V_O–H complex near the a-Al2O3/a-SiO2 interface, 1.2 Å into the amorphous Al2O3 from interface 1
functional: r2SCAN meta-GGA
remark: one site in one model; one charge is only metastable; the glass itself may hold the carrier; the passivant doesn't stay bonded at the defect; its depth differs with its charge; the same calculation in HSE06 missed its lab check
thermodynamic charge-state transition energy (+2/+1) measured from the valence band top of amorphous Al2O3: -0.20 eV